formula, system, theory, remark, "closest O···Ti contact, O of the molecule to Ti of the surface [angstrom]", elevation of the precursor's Ru above the highest non-hydrogen atom of the undisturbed layer [angstrom], net Bader charge of the adsorbed molecule [e]
clean TiN(100), "tricarbonyl(trimethylenemethane)ruthenium adsorbed on a full inhibitor layer of 3-hexyne (bound by hexyne → C6H9* + ½ H2; 2.8 per nm²), less one molecule per cell,, simulation cell cross-section 1.78 nm²", r2SCAN+rVV10, its electronic state is in doubt, 2.25, 0.2, -0.08